crystal, space group, theory, result
SrMgPdSn2, P4/nmm, r²SCAN, average Bader volume per Sr atom 20.6 Å3; average Bader volume per Mg atom 8.6 Å3; average Bader volume per Pd atom 24.9 Å3; average Bader volume per Sn atom 36.4 Å3
Cu10Sn3, P63/m, r²SCAN, "perceptual lightness L* 83; CIELAB a* (+ red, − green) 6; CIELAB b* (+ yellow, − blue) 5; C* value in CIELAB color space 8"
YCo2As2, P4/nmm, r²SCAN, Co–As nearest-neighbor distance 2.30 Å; Y–As nearest-neighbor distance 3.07 Å
CsAuThTe3, Cmcm, r2SCAN+rVV10, distance to the convex hull 0.0 meV/atom; crystal binding energy relative to isolated atoms 4.26 eV/atom; density 7.22 g/cm^3; ΔEf with SOC -1.179 eV/atom